Simulation summary

When tetragonal intermetallic Nb5Mo4Al in No. 123 is calculated with r2SCAN, the average Bader charge of Nb is 0.50 e, the average Bader charge of Mo is -0.61 e and the average Bader charge of Al is -0.06 e.
When Ni3TeO8 in P2 is calculated with r2SCAN+U, the volume magnetization μ_0M is 0.39 T and the P(E_F) is 98 %.
When CsLiRe2O8 in P-3m1 is calculated with r2SCAN + SOC, the spin splitting of the valence band is 0.00 meV, the valence-band spin-splitting constant is 0.00 eV Å, the conduction band spin-splitting energy is 0.00 meV and the conduction-band spin-splitting constant α is 0.00 eV Å.
We ran r2SCAN on tetragonal intermetallic La4ZrZn5 in No. 123 and found that its electric field gradient V_zz at Zr is 7.08 ×10²¹ V/m², its asymmetry parameter η of the Zr EFG tensor is 0.00, its abs(C_Q) for Zr is 30.1 MHz and its maximum zirconium nuclear quadrupole resonance (NQR) frequency is 9.04 MHz.